We ran r2SCAN on the (0001) surface of Ti5Ta (space group P-62m) and found that its r2SCAN energy change on adsorption of CH₄ without dissociation is -0.15 eV.
We ran r2SCAN on the (001) surface plane of lanthanum platinum germanide La₃PtGe₃ (space group Imm2) and found that its r2SCAN energy change on adsorption of CH₄ without dissociation is -0.14 eV.
When the (100) surface plane of manganese palladium sulfide Mn₅PdS₈ (space group F4̄3m) is calculated with r2SCAN, the r2SCAN energy change on adsorption of CH₄ without dissociation is -0.07 eV.
When the (0001) surface plane of YAg₂Zn₃ intermetallic (space group P6/mmm) is calculated with r2SCAN, the r2SCAN energy change on adsorption of CH₄ without dissociation is -0.09 eV.
We ran r2SCAN on the (10-10) surface of hexagonal ReB2 (space group P63/mmc) and found that its r2SCAN energy change on adsorption of CH₄ without dissociation is -0.25 eV.
We ran r2SCAN on the (110) surface plane of yttrium nickel telluride Y₁₂Ni₆Te (space group Im3̄) and found that its r2SCAN energy change on adsorption of CH₄ without dissociation is -0.19 eV.
When the (001) surface plane of nickel chromium sulfide Ni₂CrS₄ (space group Imma) is calculated with r2SCAN, the r2SCAN energy change on adsorption of CH₄ without dissociation is -0.09 eV.
When the (010) surface plane of potassium sodium aluminum arsenide K₂NaAlAs₂ (space group Ibam) is calculated with r2SCAN, the r2SCAN energy change on adsorption of CH₄ without dissociation is -0.10 eV.
When the (001) surface plane of yttrium telluride Y₃Te₄ (space group C2/m) is calculated with r2SCAN, the r2SCAN energy change on adsorption of CH₄ without dissociation is -0.20 eV.
When the (031̄) surface plane of In₅SnSb₃Te (space group P1) is calculated with r2SCAN, the r2SCAN energy change on adsorption of CH₄ without dissociation is -0.10 eV.